We ran PBEsol on AgIrLa₂ (P4/mmm) and found that its elastic stiffness constant C13 is 72.31 GPa, its elastic stiffness constant C33 is 119.9 GPa, its elastic stiffness constant C44 is 22.68 GPa, its Poisson's ratio (Hill) is 0.374, its longitudinal acoustic velocity (polycrystalline average) is 3.400 km s⁻¹ and its transverse wave speed c_T in a polycrystalline solid is 1.527 km s⁻¹.

When InLuB₂O₆ (R3̄) is calculated with PBEsol, the elastic stiffness constant C13 is 112.2 GPa, the elastic stiffness constant C33 is 179.4 GPa, the elastic stiffness constant C44 is 69.85 GPa, the Poisson's ratio (Hill) is 0.311, the longitudinal acoustic velocity (polycrystalline average) is 6.355 km s⁻¹ and the transverse wave speed c_T in a polycrystalline solid is 3.327 km s⁻¹.

We ran PBEsol on Zn2SeTe (P3m1) and found that its elastic stiffness constant C13 is 32.43 GPa, its elastic stiffness constant C33 is 110.4 GPa, its elastic stiffness constant C44 is 20.82 GPa, its Poisson's ratio (Hill) is 0.305, its longitudinal acoustic velocity (polycrystalline average) is 4.013 km s⁻¹ and its transverse wave speed c_T in a polycrystalline solid is 2.124 km s⁻¹.

When ordered Ga₀.₈Al₀.₂N (I4̄) is calculated with HISS, the elastic stiffness constant C13 is 169.7 GPa, the elastic stiffness constant C33 is 317.2 GPa, the elastic stiffness constant C44 is 183.7 GPa, the Poisson's ratio (Hill) is 0.256, the Vickers hardness (empirical model) is 19.23 GPa and the longitudinal acoustic velocity (polycrystalline average) is 8.259 km s⁻¹.